[revPBE] AgInSn in Cm, +2% biaxial strain in the (010) plane, other dimensions held (remark: doubtful): mean Fermi velocity ⟨v_F⟩ = 9.645 10⁵ m/s
[r2SCAN0] zinc-blende InP in F-43m, no. 216, +2.4% biaxial strain in (001), no Poisson relaxation: calculated lowest direct bandgap = 1.992 eV; vs measured: unstrained InP (zincblende, F-43m): band gap = 1.34 eV (300 K, direct)
[r2SCAN] orthorhombic O9Pb3Ti2Zr in Pmm2, no. 25, biaxial ε_∥ = +1%, (001) plane: longest Ti–X distance (X = first-shell neighbor) = 2.040 angstrom, out-of-plane strain normal to (001) = -1.910 %
[WC] monoclinic HfO8Si3 in C2, no. 5, uniaxial strain ε = -0.8% along [001]: m_e* = 0.68 m₀
[r2SCAN+D3(BJ)] NbW2MoS8 in P3m1, -1% biaxial strain in the (0001) plane: out-of-plane strain normal to (0001) = 0.329 %
[LDA] orthorhombic Al2GaInSb4 in Pmm2, no. 25: volume = 29.4 A^3/atom
[r2SCAN+rVV10] orthorhombic B5GaN3P3 in Amm2, no. 38: harmonic average of the effective mass of holes over crystal directions = 0.229 m₀
[EAM (force field)] TiW3 in P2/m: volume = 16.3 A^3/atom
[GFN1-xTB (tight binding)] orthorhombic AgCuHgI4 in P222, no. 16, biaxial ε_∥ = +1.6%, (100) plane: volume = 36.8 A^3/atom
[revTPSS] monoclinic Pb4S2SeTe in P2/m, no. 10, biaxial ε_∥ = -1.5%, (001) plane: calculated band-gap energy = 0.00 eV
[PBE] orthorhombic GePt4Si3 in Cmc21, no. 36, +1% biaxial strain in (001), no Poisson relaxation: electronic density of states near the Fermi level (within about 0.4 eV) = 0.278 states/eV per atom, ΔE vs. the undeformed cell = 3.553 meV atom⁻¹, mean in-plane normal stress in the tension-positive convention = 3.451 GPa
[PBE] orthorhombic Al3AsIn3P5 in Pmm2, no. 25: calculated density = 3.797 g/cm3, mean nearest-neighbor separation = 2.450 angstrom, a = 4.064 angstrom, lattice parameter b = 12.22 angstrom, c = 5.768 angstrom, average distance from the In site to its 4 nearest neighbors = 2.573 angstrom
[PBEsol] rhombohedral I2KNaO8 in R-3m, no. 166 (remark: doubtful): harmonic average of the effective mass of holes over crystal directions = 4.074 m₀
[PBEsol] GaInB2N4 in P2/m (remark: without LO-TO splitting): highest Γ-point phonon frequency = 1725 cm-1
[PBE] CdCO3 in R-3c, on the lattice of MgCO3: lowest zone-centre optic mode frequency (negative when imaginary) = -131.8 cm-1, average high-frequency dielectric constant = 3.424, n_∞ (orientational average) = 1.851, birefringence (n_e − n_o) = -0.241; vs measured: unstrained CdCO3 (otavite, calcite type, R-3c): refractive index = 1.851 (at 589 nm, in the basal plane)
[PW91] CuPt-ordered In2PAs in R3m, +3% biaxial strain in the (0001) plane (remark: without LO-TO splitting): highest Γ-point phonon frequency = 286 cm-1
[SCAN] cubic O3PbTa in Pm-3m, no. 221: electronic density of states near the Fermi level (within about 0.2 eV) = 0.435 states/eV per atom
[MACE-MPA-0 (machine-learned potential)] cubic GaPbTi6 in Pm-3, no. 200: longitudinal wave velocity of the polycrystalline aggregate = 4.852 km/s, transverse sound velocity v_t of the polycrystalline aggregate = 2.451 km/s, Debye temperature from elastic wave velocities = 315.9 K
[PBEsol] rhombohedral Pb2SSe in R-3m, no. 166: energy relative to the C2/m phase = -1.47 meV atom⁻¹
[AM05] orthorhombic PdPt3 in Cmmm, no. 65, under uniaxial strain of +1% in the [100] direction, other dimensions fixed: calculated band-gap energy = 0.00 eV
[PBE+D3(BJ)] tetragonal Cl4HgZn in P-4m2, no. 115: volume = 26.4 A^3/atom
[PBE] tetragonal HfO8Ti3 in P-4m2, no. 115: volume = 10.5 A^3/atom
[SCAN] Si5C4Ge in Cm: electronic density of states near the Fermi level (within about 0.2 eV) = 0.110 states/eV per atom
[PBE] orthorhombic AlInN5Sc3 in Imm2, no. 44, biaxial ε_∥ = +0.75%, (001) plane: a = 3.191 angstrom, lattice parameter b = 4.556 angstrom, c = 15.70 angstrom, calculated density = 5.045 g/cm3, mean nearest-neighbor separation = 2.187 angstrom, minimum first-shell coordination distance d_min of In = 2.271 angstrom